DFT results

When the hafnium–germanium complex (Hf_Y–Ge_Y) in C-type Y2O3 (-2 charge state, at the Y site coordinated by 6 O (2.28 Å) and the one coordinated by 6 O (2.25–2.33 Å)) is calculated with r2SCAN (remark: such values missed their lab check, which had only other elements), the initial-state Y 3d core-level binding-energy shift relative to the perfect crystal, averaged over 2 atoms 2.9 Å from the defect center is -0.26 eV, the initial-state Y 3d core-level binding energy shift relative to the pristine crystal for an atom 3.2 Å from the defect center is -0.64 eV, the initial-state Y 3d core-level binding energy shift relative to the pristine crystal for an atom 3.9 Å from the defect center is -0.61 eV, the initial-state Y 3d core-level binding energy shift relative to the pristine crystal for an atom 4.4 Å from the defect center is -0.81 eV, the initial-state Y 3d core-level binding energy shift relative to the pristine crystal for an atom 4.8 Å from the defect center is -0.61 eV and the initial-state Y 3d core-level binding energy shift relative to the pristine crystal for an atom 5.4 Å from the defect center is -0.62 eV.